compound & symmetry & case & method & remark & E$_{surf}$ [J/m²] \\
\hline
La$_8$AuTa$_7$O$_{32}$ & P1, No. 1 & (001) face & r²SCAN & may be polar & 1.13 \\